We ran r2SCAN+rVV10 with HSE06 band edges on a cubic CaSe(100)/cubic InP(100) stack and found that its hole barrier from CaSe into InP is -0.899 eV and its electron barrier from InP into CaSe is 0.566 eV. When Ti4Ni2O (R3m) is calculated with r2SCAN meta-GGA (remark: the magnetic order is undecided), the largest atomic magnetic moment is 0.47 μ_B, the saturation magnetisation μ_0M_s is 0.33 T, the spin polarization ratio at the Fermi energy (absolute value) is 35 % and the E(lowest non-FM order) − E(FM) is 2 meV per magnetic atom. We ran r2SCAN meta-GGA on Hf4Ni2O (Fd-3m) and found that its formation energy is -1.10 eV per atom. When amorphous Al0.7Sc0.3O1.5 on 4H-SiC is calculated with r2SCAN with hybrid band edges (remark: a learned potential made the glass), the valence band discontinuity (barrier for holes) is 2.48 eV. When Ba3Cd2As2F4 (I4/mmm) is calculated with r2SCAN+rVV10, the density ρ is 5.91 g/cm^3, the energy relative to the most stable decomposition products is 2 meV/atom and the E_coh is 4.42 eV per atom. When the hexagonal Mg(0001)/hexagonal Pt2B(10-10) interface is calculated with r2SCAN+rVV10, the ideal work of separation is 3.14 J/m2, the shortest interatomic distance across the interface is 2.52 Å and the interfacial contact potential is -1.42 eV. When bilayer HfNCl is calculated with r2SCAN+rVV10 (remark: this method failed a lab check: normal stiffness), the normal stiffness is 49.9 GPa/nm. When the SiO2(001) [P4_32_12]/tetragonal SnO2(110) interface is calculated with r2SCAN+rVV10, the ideal work of separation is 1.72 J/m2, the shortest interatomic distance across the interface is 1.63 Å and the interface dipole potential is 1.67 eV. We ran r2SCAN+rVV10 on the cubic CoSi(111)/hexagonal AlN(0001)A interface and found that its shortest interatomic distance across the interface is 1.82 Å and its interface dipole potential is 2.27 eV. When Fm-3m NaCl(100) on P63/mmc WS2(0001) is calculated with r2SCAN+rVV10 with HSE06 band edges, the hole barrier from NaCl into WS2 is -2.19 eV and the electron barrier from WS2 into NaCl is 2.99 eV. When ZrS2/CdPSe3 bilayer is calculated with r2SCAN+rVV10, the binding energy E_b is 13.3 meV Å⁻², the interface spacing is 3.39 Å and the interface dipole energy is 0.122 eV. We ran r2SCAN meta-GGA on Ta5B6 (Cmmm) (partner: MgO(001)) and found that its adhesion energy per unit area on MgO(001) from r2SCAN DFT is 0.26 J/m2. When Hf6CoGe2 (P-62m) is calculated with r2SCAN meta-GGA, the G is 70 GPa and the modulus of elasticity is 180 GPa. We ran r2SCAN+rVV10 on the hexagonal WN(10-12)/hexagonal Zr5Al3C(10-10) interface and found that its ideal work of separation is 4.02 J/m2, its shortest interatomic distance across the interface is 2.53 Å and its interfacial contact potential is -0.189 eV. When Hf6Al2O (Fm-3m) is calculated with r2SCAN meta-GGA (remark: the crystal is unstable), the exothermicity of the reaction with Mg(s) is 2.03 eV per Mg atom. When Cd2TeF2 (P-3m1) is calculated with derived from HSE06 and from an estimate of the branch point (r2SCAN+rVV10), the shifted branch-point energy relative to the valence band maximum is 0.41 eV. We ran r2SCAN+rVV10 on the tetragonal FePt(001)/cubic BeS(110) interface (remark: this method failed a lab check: work of separation) and found that its ideal work of separation is 1.48 J/m2. We ran r2SCAN+rVV10 on the hexagonal Ho(10-10)/cubic LiF(100) interface (remark: this method failed a lab check: work of separation) and found that its ideal work of separation is 0.540 J/m2. When a cubic CaO(100)/hexagonal Ca5P3O12F(11-20) stack is calculated with r2SCAN+rVV10 with HSE06 band edges, the hole barrier from CaO into Ca5P3O12F is 2.15 eV and the electron barrier from Ca5P3O12F into CaO is -0.0837 eV. When the hexagonal Hf(10-10)/cubic TmTl(111) interface, fit 3 is calculated with r2SCAN+rVV10, the ideal work of separation is 2.58 J/m2, the shortest interatomic distance across the interface is 2.96 Å and the interfacial contact potential is 1.01 eV. When a hexagonal BN(0001)/rhombohedral MgAl2Se4(0001) stack is calculated with r2SCAN+rVV10 with HSE06 band edges, the hole barrier from BN into MgAl2Se4 is -1.55 eV and the electron barrier from MgAl2Se4 into BN is 2.01 eV. When a trigonal La2O2Se(0001)/SnSe(100) [Pnma] stack is calculated with r2SCAN+rVV10 with HSE06 band edges, the hole barrier from La2O2Se into SnSe is -0.856 eV and the electron barrier from SnSe into La2O2Se is 1.42 eV. When the cubic Nb(100)/tetragonal BaHCl(001) interface is calculated with r2SCAN+rVV10 (remark: this method failed a lab check: work of separation), the ideal work of separation is 0.741 J/m2. We ran r2SCAN+rVV10 with HSE06 band edges on P4/nmm BiOI(001) on Pbca PdS2(001) and found that its hole barrier from BiOI into PdS2 is -1.60 eV and its electron barrier from PdS2 into BiOI is -0.494 eV.